First-principles data

[HSE06 on r2SCAN geometries] amorphous InGaZnO4 of low density (5.24 g/cm³), O atom (bonded to 2 In, 1 Ga and 1 Zn; to 2 In and 2 Zn without the defect; 2.20 Å from the defect) at an O vacancy (charge 0; the missing O was bonded to 2 In and 1 Ga; nearest metals In at 1.7 Å, In at 1.8 Å, Ga at 2.2 Å, Ga at 2.9 Å and In at 3.4 Å) (remark: such values missed their lab check; a learned potential made the glass): NQCC C_Q for ¹⁷O = -2.46 MHz
[LAK on r2SCAN geometries] a-Ga-Zn-O (cation ratio Ga:Zn = 1:5), O atom (of a hydroxyl; neighbours Zn at 1.94 Å (which has 4 O), Zn at 2.05 Å (4 O), Zn at 2.07 Å (4 O); H at 1.003 Å; 1.0 Å from the defect) at interstitial H (charge +1; as a hydroxyl; nearest metals Zn at 2.4 Å, Zn at 2.4 Å, Zn at 2.6 Å, Zn at 2.8 Å and Zn at 2.8 Å) (remark: such values missed their lab check; a learned potential made the glass; includes a lasting rearrangement of the glass): NQCC C_Q for ¹⁷O = -4.61 MHz, quadrupole asymmetry parameter η = 0.52
[LAK on r2SCAN geometries] a-In-Ga-O (cation ratio In:Ga = 1:1), O atom (bonded to 1 In and 2 Ga at 1.86 to 2.18 Å), defect-free, melt-quenched sample 4 (remark: such values missed their lab check; a learned potential made the glass): NQCC C_Q for ¹⁷O = 6.14 MHz
[r²SCAN] a-In-Zn-O (cation ratio In:Zn = 1:2), O atom (bonded to 1 In and 3 Zn; 3.05 Å from the defect) at interstitial H (charge -1; as H on metal; nearest metals Zn at 1.6 Å, Zn at 1.8 Å, Zn at 2.3 Å, Zn at 3.1 Å and In at 3.3 Å) (remark: such values missed their lab check; a learned potential made the glass; usually not the lowest form at this charge; includes a lasting rearrangement of the glass): NQCC C_Q for ¹⁷O = 2.30 MHz, quadrupole asymmetry parameter η = 0.25